First-principles data

* tetragonal AgCuCdGeS4 (I-4, #82): PET-OMAD-S+D3(BJ) (machine-learned potential) elastic constant C44 28.10 GPa, highest zone-centre vibration of the computed cell 378.1 cm⁻¹, Poisson's ratio (Hill average) 0.383, longitudinal speed of sound in a polycrystal 4.555 km/s, transverse speed of sound in a polycrystal 1.981 km/s, elastic Debye temperature 245.1 K
* tetragonal V2Pd5Pt (I4/mmm, #139): SevenNet-l3i5 (machine-learned potential) (remark: not the ground state) elastic constant C44 95.35 GPa, Poisson's ratio (Hill average) 0.333, longitudinal speed of sound in a polycrystal 4.961 km/s, transverse speed of sound in a polycrystal 2.484 km/s, elastic Debye temperature 336.8 K
* trigonal ordered ZnSe0.375Te0.625 (P3m1, #156): Stillinger-Weber (force field) elastic constant C44 26.01 GPa, Poisson's ratio (Hill average) 0.320, longitudinal speed of sound in a polycrystal 4.488 km/s, transverse speed of sound in a polycrystal 2.311 km/s, elastic Debye temperature 259.2 K
* tetragonal Cd2HgSTe2 (I-4m2, #119): PET-OMAD-S+D3(BJ) (machine-learned potential) elastic constant C44 18.57 GPa, Poisson's ratio (Hill average) 0.384, longitudinal speed of sound in a polycrystal 3.227 km/s, transverse speed of sound in a polycrystal 1.399 km/s, elastic Debye temperature 151.6 K